Calculations on monoclinic TlAlP2S7 (#5) with DFT (r2SCAN) yield an electron effective mass mn* (density of states) of 0.97 m₀, an effective DOS Nc (T = 300 K) of 2.4e+19 cm⁻³, an energy offset of the second conduction band from the first of 0.38 eV, an effective mass of a hole (m*h) of 1.7 m₀, a hole density-of-states effective mass of 2.2 m₀ and an effective density of states in the valence band at 300 K of 8.1e+19 cm⁻³.
Calculations on monoclinic Li2CuF5 (#15) with DFT (r2SCAN) yield an electron effective mass mn* (density of states) of 17 m₀, an effective DOS Nc (T = 300 K) of 1.7e+21 cm⁻³, an E(next same-spin CB) − E(lowest CB) of 0.00 eV, an effective mass of a hole (m*h) of 25 m₀, a hole density-of-states effective mass of 16 m₀ and an effective density of states in the valence band at 300 K of 1.6e+21 cm⁻³.